crystal  system  method  remark  position of the +6/+2 defect level above the bixbyite In2O3 valence band maximum [eV]
C on O's site near the interface of amorphous Al2O3 on bixbyite In2O3(001)  6.2 Å into the bixbyite In2O3 from interface 1  TASK  one site in one model; includes a wider rearrangement of the stack; an unsure charge correction; its depth differs with its charge; the same calculation in HSE06 missed its lab check  1.76